Simulation summary

rhenium (Re) (space group P6$_{3}$/mmc), Fe substitutional
functional: PBEsol on r2SCAN geometries
Fe magnetic moment: 0 μ_B

NbSi2 (space group P6222), Fe migration by the interstitial mechanism
functional: optB86b-vdW on r2SCAN geometries
magnetic moment of the iron atom in the minimum-energy configuration: 0 μ_B

AlTi$_{2}$N (space group P6$_{3}$/mmc), diffusion of interstitial Fe
functional: RPBE on r2SCAN geometries
magnetic moment of the iron atom in the minimum-energy configuration: 1.42 μ_B

titanium (Ti) (space group P6$_{3}$/mmc), Fe substituting for Ti at the unstable stacking fault for 1/3[$\bar{1}$2$\bar{1}$0] slip on (10$\bar{1}$0)
functional: DFT-r2SCAN
remark: this method probably overstates the magnetism
μ(Fe) at the nearest site to the fault plane: 2.63 μ_B
magnetic moment of Fe far from the fault: 2.90 μ_B

tungsten monocarbide (WC) (space group P$\bar{6}$m2), vacancy-assisted Fe migration, on W's site, paired with a vacancy of W
functional: optB86b-vdW on r2SCAN geometries
magnetic moment of the iron atom in the minimum-energy configuration: 0 μ_B

tantalum metal (Ta) (space group P4$_{2}$/mnm), Fe substitutional, the lowest of the inequivalent sites
functional: PBEsol on r2SCAN geometries
Fe magnetic moment: 0 μ_B

Pt (space group Fm-3m), solute Fe on the (111) surface, unreconstructed, with the B step (close-packed, with a triangular microfacet), on the vicinal (332) surface with terraces 12.8 Å wide, one Fe per 8.3 Å of step, with Fe as an adatom on the terrace, in an hcp hollow
functional: LDA on rescaled PBEsol geometries
Fe magnetic moment: 3.2 μ_B

tantalum diboride (TaB$_{2}$) (space group P6/mmm), vacancy-assisted Fe migration, on Ta's site, paired with a vacancy of Ta
functional: RPBE on r2SCAN geometries
Fe magnetic moment at the saddle point: 0 μ_B

WN (space group Pm-3m), Fe on N's site
functional: optB86b-vdW on r2SCAN geometries
Fe magnetic moment: 2.04 μ_B